[HSE06+D3(BJ)] monoclinic GeSnS2Se2 [Cm] (remark: doubtful): CBM effective mass = 0.34 m_0